α-TiCl3 (R-3), sheet, 2 layers
functional: r²SCAN+rVV10
calculated band gap: 0.3 eV